Compound & Space group & System & Method & Result \\
\hline
trigonal GaAl$_3$N$_3$As & P3m1, No. 156 & - & SCAN & D(E) averaged from about 0.2 eV below to about 0.2 eV above E$_F$ 0.111 states/eV per atom \\
orthorhombic Ba$_2$Zn$_3$ & Immm, No. 71 & fixed Ca$_2$Zn$_3$ cell & r²SCAN & D(E) averaged from about 0.2 eV below to about 0.2 eV above E$_F$ 0.479 states/eV per atom; direction-averaged Drude plasma frequency 4.092 eV; mean ρ$_0$ × λ over crystal directions 17.72 10⁻¹⁶ Ω m² \\
WC-type niobium(III) nitride & - & - & AM05 & D(E) averaged from about 0.2 eV below to about 0.2 eV above E$_F$ 0.125 states/eV per atom \\
tetragonal Ta$_4$ZrRh & P4/mmm, No. 123 & - & HISS & D(E) averaged from about 0.2 eV below to about 0.2 eV above E$_F$ 0.725 states/eV per atom \\
rhombohedral Zr$_3$N & R-3c, No. 167 & - & SG4 & D(E) averaged from about 0.2 eV below to about 0.2 eV above E$_F$ 0.806 states/eV per atom \\
tetragonal Ni$_4$Zn$_3$Al & I4/mmm, No. 139 & - & r²SCAN & D(E) averaged from about 0.2 eV below to about 0.2 eV above E$_F$ 0.341 states/eV per atom \\
ScGe & Cmcm & +1.6% biaxial strain in the (001) plane, other dimensions held & HSE06 & D(E) averaged from about 0.2 eV below to about 0.2 eV above E$_F$ 0.389 states/eV per atom; average Fermi velocity 5.860 10⁵ m/s; strain energy 7.022 meV/atom; average in-plane stress (tensile positive) 3.527 GPa \\
HfMoC & Fmmm & - & r2SCAN-L & D(E) averaged from about 0.2 eV below to about 0.2 eV above E$_F$ 0.543 states/eV per atom \\
trigonal W$_3$Se$_4$Te$_2$ & P-3m1, No. 164 & fixed Zr$_3$Se$_4$Te$_2$ cell & r2SCAN-L & D(E) averaged from about 0.2 eV below to about 0.2 eV above E$_F$ 0.603 states/eV per atom \\
tetragonal BaLaIr$_2$Ge$_2$ & P4mm, No. 99 & - & PBEsol & D(E) averaged from about 0.2 eV below to about 0.2 eV above E$_F$ 0.531 states/eV per atom; G$_{VRH}$ 35.55 GPa; E$_{Hill}$ 86.90 GPa; single-crystal elastic constant C11 151.8 GPa; single-crystal elastic constant C12 58.45 GPa; single-crystal elastic constant C13 26.31 GPa \\
rhombohedral InAgSeTe & R-3m, No. 166 & - & LDA & D(E) averaged from about 0.2 eV below to about 0.2 eV above E$_F$ 0.269 states/eV per atom \\
tetragonal MgYZn$_2$Ga & I-4m2, No. 119 & - & r2SCAN+SOC & D(E) averaged from about 0.2 eV below to about 0.2 eV above E$_F$ 0.393 states/eV per atom \\
Ti4Pd & I4/mmm & - & OFR2 & D(E) averaged from about 0.2 eV below to about 0.2 eV above E$_F$ 1.327 states/eV per atom \\
monoclinic ZrTe$_2$S & P2$_1$/m, No. 11 & - & rVV10 & D(E) averaged from about 0.2 eV below to about 0.2 eV above E$_F$ 0.236 states/eV per atom; G$_{VRH}$ 23.79 GPa; E$_{Hill}$ 59.49 GPa; Poisson's ratio ν$_H$ in the Hill approximation 0.250 \\
tetragonal LaTi$_2$InC & P4/mmm, No. 123 & - & LDA & D(E) averaged from about 0.2 eV below to about 0.2 eV above E$_F$ 0.990 states/eV per atom; DOS spin polarization near E$_F$ 10.30 %; maximum local spin moment 0.232 μB \\
monoclinic V$_2$Fe & C2/c, No. 15 & fixed Mn$_2$Fe cell & r²SCAN & D(E) averaged from about 0.2 eV below to about 0.2 eV above E$_F$ 1.043 states/eV per atom \\
orthorhombic V$_2$PtSi$_2$ & Immm, No. 71 & - & WC & D(E) averaged from about 0.2 eV below to about 0.2 eV above E$_F$ 0.702 states/eV per atom \\
Hf2ZrVN2 & Pm & - & r²SCAN & D(E) averaged from about 0.2 eV below to about 0.2 eV above E$_F$ 0.439 states/eV per atom; direction-averaged Drude plasma frequency 3.046 eV; mean ρ$_0$ × λ over crystal directions 19.44 10⁻¹⁶ Ω m² \\
orthorhombic Hf$_2$PtSi$_2$ & Immm, No. 71 & - & r²SCAN & D(E) averaged from about 0.2 eV below to about 0.2 eV above E$_F$ 0.453 states/eV per atom \\
tetragonal NbRh$_2$Zn & I4/mmm, No. 139 & - & LDA & D(E) averaged from about 0.2 eV below to about 0.2 eV above E$_F$ 0.377 states/eV per atom; average Fermi velocity 5.563 10⁵ m/s \\
tetragonal Co$_2$HfGa & P4/mmm, No. 123 & - & PBEsol & D(E) averaged from about 0.2 eV below to about 0.2 eV above E$_F$ 0.795 states/eV per atom; average Fermi velocity 2.622 10⁵ m/s \\
GaAlNAs & R3m & - & PBEsol & D(E) averaged from about 0.2 eV below to about 0.2 eV above E$_F$ 0.161 states/eV per atom; average Fermi velocity 5.201 10⁵ m/s; direction-averaged Drude plasma frequency 2.988 eV; free-carrier plasma energy in the ab plane 3.190 eV; unscreened plasma frequency along c 2.536 eV; mean ρ$_0$ × λ over crystal directions 32.46 10⁻¹⁶ Ω m² \\
orthorhombic Zr$_2$TiC$_3$ & Immm, No. 71 & - & LDA & D(E) averaged from about 0.2 eV below to about 0.2 eV above E$_F$ 0.158 states/eV per atom \\
orthorhombic Mo$_4$Pt$_3$Ir & Cmm2, No. 35 & - & OFR2 & D(E) averaged from about 0.2 eV below to about 0.2 eV above E$_F$ 0.559 states/eV per atom \\
AlTe & Fm-3m & - & vdW-DF-C09 & D(E) averaged from about 0.2 eV below to about 0.2 eV above E$_F$ 0.451 states/eV per atom; average Fermi velocity 9.626 10⁵ m/s \\
tetragonal HfMgAl$_2$ & P4/mmm, No. 123 & - & r²SCAN & D(E) averaged from about 0.2 eV below to about 0.2 eV above E$_F$ 0.272 states/eV per atom; average Fermi velocity 7.693 10⁵ m/s; direction-averaged Drude plasma frequency 5.329 eV; free-carrier plasma energy in the ab plane 5.171 eV; unscreened plasma frequency along c 5.632 eV; mean ρ$_0$ × λ over crystal directions 15.79 10⁻¹⁶ Ω m² \\
NdCu2Ge2 & No. 139 & - & PBEsol+SOC & D(E) averaged from about 0.2 eV below to about 0.2 eV above E$_F$ 1.171 states/eV per atom; maximum local spin moment 2.977 μB; maximum absolute local orbital moment 2.191 μB \\
orthorhombic HfMo$_2$N$_2$ & Immm, No. 71 & fixed HfTi$_2$N$_2$ cell & r²SCAN & D(E) averaged from about 0.2 eV below to about 0.2 eV above E$_F$ 0.415 states/eV per atom; direction-averaged Drude plasma frequency 3.693 eV; mean ρ$_0$ × λ over crystal directions 15.37 10⁻¹⁶ Ω m² \\
tetragonal Ta$_4$Al & I4/m, No. 87 & - & optB88-vdW & D(E) averaged from about 0.2 eV below to about 0.2 eV above E$_F$ 0.909 states/eV per atom \\
rhombohedral Pt$_2$NiAl$_3$ & R3m, No. 160 & +1% biaxial strain parallel to (11-20) & PBEsol & D(E) averaged from about 0.2 eV below to about 0.2 eV above E$_F$ 0.461 states/eV per atom; strain energy 0.883 meV/atom; average in-plane stress (tensile positive) 0.903 GPa \\
Y2C electride & R-3m & +4.5% shear strain between [11-20] and [1-100] & PBEsol & D(E) averaged from about 0.2 eV below to about 0.2 eV above E$_F$ 0.901 states/eV per atom; average Fermi velocity 2.333 10⁵ m/s; strain energy 6.210 meV/atom; shearing stress 2.071 GPa \\
rhombohedral ordered Sn$_{0.5}$Ge$_{0.5}$ & R-3m, No. 166 & +2% biaxial strain parallel to (0001) & r²SCAN & D(E) averaged from about 0.2 eV below to about 0.2 eV above E$_F$ 0.144 states/eV per atom; strain energy 6.722 meV/atom; average in-plane stress (tensile positive) 1.909 GPa \\